{"compound": "zirconium molybdenum germanide (ZrMoGe)", "space_group": "Pnma", "system": "(100) surface, 14.0 Å slab", "method": "r2SCAN+rVV10", "density of states within about 0.2 eV of the Fermi energy [states/eV per atom]": 0.546}
{"compound": "Sr-La-Ag-In compound SrLaAgIn", "space_group": "F-43m", "system": "(110) surface, 5.5 Å slab", "method": "DFT-HSE06", "density of states within about 0.2 eV of the Fermi energy [states/eV per atom]": 0.815}
{"compound": "HfIr8", "space_group": "I4/mmm", "method": "DFT-HSE06", "density of states within about 0.2 eV of the Fermi energy [states/eV per atom]": 0.832}
{"compound": "ruthenium boride (RuB)", "space_group": "Immm", "system": "(010) surface, 7.4 Å slab", "method": "DFT-HSE06", "density of states within about 0.2 eV of the Fermi energy [states/eV per atom]": 0.394}
{"compound": "Fe-Pt-Au compound FePt2Au", "system": "(11-20)-oriented film, with a thickness of about 8 Å", "method": "DFT-r2SCAN", "density of states within about 0.2 eV of the Fermi energy [states/eV per atom]": 0.608, "spin polarisation in the vicinity of the Fermi level [%]": -53.35, "highest spin magnetic moment among all atomic sites [μ_B]": 3.381}
{"compound": "Mg-La-Au-Zn compound MgLaAu2Zn2", "space_group": "P-3m1", "method": "TASK", "density of states within about 0.2 eV of the Fermi energy [states/eV per atom]": 0.515}
{"compound": "SrPt2Zn4", "space_group": "P42/mnm", "system": "(100) surface, 11.5 Å film", "method": "DFT-r2SCAN", "density of states within about 0.2 eV of the Fermi energy [states/eV per atom]": 0.316}
{"compound": "Ag2Al", "space_group": "Cm", "system": "(010) surface, 7.3 Å film", "method": "DFT-r2SCAN", "remark": "doubtful", "density of states within about 0.2 eV of the Fermi energy [states/eV per atom]": 0.285}
{"compound": "hafnium nitride (Hf3N)", "space_group": "P6322", "method": "DFT-r2SCAN", "density of states within about 0.2 eV of the Fermi energy [states/eV per atom]": 0.321}
{"compound": "Rh-Sn compound RhSn4", "space_group": "P4/nbm", "system": "(100) surface, 12.6 Å slab", "method": "DFT-r2SCAN", "density of states within about 0.2 eV of the Fermi energy [states/eV per atom]": 0.468}
{"compound": "platinum palladium boride (Pt2PdB)", "space_group": "Cmcm", "method": "HSE12s", "density of states within about 0.2 eV of the Fermi energy [states/eV per atom]": 0.327}
{"compound": "ordered Ba0.5Sr0.5", "space_group": "P-3m1", "system": "(10-10) surface, 3.7 Å slab", "method": "r2SCAN+SOC", "remark": "doubtful", "density of states within about 0.2 eV of the Fermi energy [states/eV per atom]": 2.128}
{"compound": "Fe7Ni3", "space_group": "C2/m", "system": "(100) surface, 12.6 Å film", "method": "DFT-HSE06", "density of states within about 0.2 eV of the Fermi energy [states/eV per atom]": 0.356, "spin polarisation in the vicinity of the Fermi level [%]": -39.08, "highest spin magnetic moment among all atomic sites [μ_B]": 3.369}
{"compound": "copper selenide (CuSe2)", "system": "(10-10)-oriented film, thickness ≈ 10 Å, S substituted for the outermost Se", "method": "DFT-HSE06", "density of states within about 0.2 eV of the Fermi energy [states/eV per atom]": 0.415}
{"compound": "Ca-Ni-Ga compound Ca3Ni2Ga3", "space_group": "C2/m", "system": "(010) surface, 10.2 Å slab", "method": "DFT (LDA)", "remark": "doubtful", "density of states within about 0.2 eV of the Fermi energy [states/eV per atom]": 0.529}
{"compound": "Cr-Rh compound CrRh2", "space_group": "I4/mmm", "system": "(110) surface, 9.4 Å slab", "method": "DFT-PBEsol", "density of states within about 0.2 eV of the Fermi energy [states/eV per atom]": 1.156}
{"compound": "Mg-Pt-Pd compound Mg2PtPd3", "space_group": "Cmmm", "system": "(100) surface, 8.0 Å slab", "method": "DFT-HSE06", "density of states within about 0.2 eV of the Fermi energy [states/eV per atom]": 0.401}
{"compound": "Ti-Pd compound Ti3Pd7", "space_group": "C2/m", "method": "r2SCAN+SOC", "density of states within about 0.2 eV of the Fermi energy [states/eV per atom]": 0.672}
{"compound": "La2Rh2Pd", "space_group": "P4/mbm", "system": "(100) surface, 11.0 Å film", "method": "DFT-r2SCAN", "density of states within about 0.2 eV of the Fermi energy [states/eV per atom]": 0.374}
{"compound": "scandium cobalt silicide (Sc2CoSi2)", "space_group": "C2/m", "system": "(010) surface, 7.8 Å slab", "method": "MS-B86bl", "density of states within about 0.2 eV of the Fermi energy [states/eV per atom]": 0.827}
{"compound": "Ti3Ru4Al", "system": "(100) film, about 9 Å thick ({110} on the underlying cubic axes), with Ir for the outermost Al", "method": "v2-sregTM", "density of states within about 0.2 eV of the Fermi energy [states/eV per atom]": 0.843}
{"compound": "Ca-Ti-Ir compound CaTi2Ir3", "space_group": "P4/mmm", "system": "(110) surface, 8.6 Å slab", "method": "DFT-r2SCAN", "density of states within about 0.2 eV of the Fermi energy [states/eV per atom]": 0.718}
{"compound": "CsCl-type CaPd", "system": "(110) surface, 7.4 Å slab", "method": "DFT-PBEsol", "remark": "doubtful", "density of states within about 0.2 eV of the Fermi energy [states/eV per atom]": 0.375}
{"compound": "Pt-Pd-In compound PtPdIn", "space_group": "C2/m", "method": "DFT-HSE06", "density of states within about 0.2 eV of the Fermi energy [states/eV per atom]": 0.239}